Calculations on RbSi3As3 (space group C2/m) (no spin) with r2SCAN yield a calculated density of 3.23 g/cc and an atomization energy per atom of 3.64 eV/atom.

Calculations on intermetallic DyPt2Sn (space group P6_3/mmc) with PBE yield a cell volume per atom of 21 Å³ per atom.

Calculations on intermetallic Cs3AuPb4 (space group P-4m2) with r2SCAN+rVV10 yield a magnetization M of 0.0 μ_B/atom.

With r2SCAN, we obtain for the yttrium copper aluminum oxide YCu3Al4O12 (space group P-1) a formation enthalpy of -2.3 eV/atom.

Calculations on the potassium barium sulfide K2Ba3S6 (space group Pmm2) (start: HSE06) with derived from G0W0@HSE06 yield a ΔE_g (G₀W₀ − HSE06) of 1.02 eV.

With PBEsol+DMFT at 600 K, paramagnetic, we obtain for the lithium nickel chromium oxide LiNiCrO3 (space group C2/m) (double counting: following, kelvin: 600) a DMFT band gap in the paramagnetic phase of 2.8 eV, a largest screened local moment along one axis from paramagnetic DMFT of 2.9 Bohr magnetons and a largest instantaneous local magnetic moment along one axis from DMFT of 3.05 Bohr magnetons.

With r2SCAN, we obtain for NaPtAs (space group Pnma) a formation enthalpy of -0.5 eV/atom.

With HSE06, we obtain for the bismuth gold sulfide BiAuS2 (space group P3_121) a theoretical VBM–CBM gap of 1.3 eV.